Simulation summary

At the r2SCAN with HSE06 band edges level, an Al substitutional on Zn in zinc oxide (remark: a further charge may be stable; this method missed its lab check) shows a highest stable charge of 1 e and a lowest stable charge of 0.00 e. At the PBE0-D3(BJ)//ωB97X-D3(BJ) level, electron-impact dissociative attachment of WF₅(NCO) gas forming WF₄(NCO) and F⁻ (remark: not checked against measurements) shows a thermochemical threshold energy at 0 K of 1.55 eV.